Calculated properties

Hg3Tl in No. 221 by DFT-PBEsol → heat of formation -0.03 eV/atom
Ba2Ti2SiO8 in No. 7 by DFT-HSE06 → calculated Eg (direct) 5.55 eV
RbF3 in No. 166 by DFT-r2SCAN → average volume per atom 16.5 Å³ per atom
BaSrBiTaO6 in No. 7 by a calculation of effective masses (r²SCAN on HSE06's structure, without spin-orbit coupling) → minimum eigenvalue of the hole effective-mass tensor 0.52 m₀, maximum eigenvalue of the hole effective-mass tensor 1.07 m₀, separation ΔE between the top valence band and the next lower band at the hole band edge 0.08 eV, closest approach in energy of the next band to the lowest conduction band in the vicinity of the CBM 0.21 eV, minimum splitting between the top two valence bands near the VBM 0.00 eV, energy separation between the CBM and the opposite-spin conduction band edge 0.00 eV
ZnSnS3 in No. 160 by r²SCAN+rVV10 → average volume per atom 21.6 Å³ per atom
La2ThO4Te in P4/mmm by DFT-r2SCAN → average volume per atom 19.3 Å³ per atom
Nb2Mo2O11 in C2/m by r²SCAN, of the electrons alone → optical anisotropy Δn 0.197, n 2.200
Cd(BH4)2 in No. 142 by DFT-HSE06 → calculated Eg (direct) 5.55 eV